Simulation summary

| crystal | space group | method | remark | ΔEf [eV per atom] |
|---|---|---|---|---|
| intermetallic Zr5NbFe3Zn3 | Cmm2 | PBEsol | - | -0.2 |
| La2AlGa | Cmcm | HSE06 | - | -0.6 |
| CsLi3Ta3NbS12 | R-3 | MACE-MPA-0 (machine-learned potential) | - | -0.9 |
| intermetallic Hf6Zn7 | R-3m | vdW-DF2 | doubtful: it includes the strain energy of another functional's geometry | -0.2 |
| intermetallic HfTi2Mo9 | Immm | HSE06 | - | -0.1 |
| Ta5WC6 (tantalum tungsten carbide) | C2/m | optPBE-vdW | doubtful: it includes the strain energy of another functional's geometry | -0.5 |
| Sr4Cu4ScAl3N4 | I4mm | r2SCAN | - | -0.6 |
| LuZrCoNiAl | Pmm2 | MACE-MPA-0 (machine-learned potential) | - | -0.5 |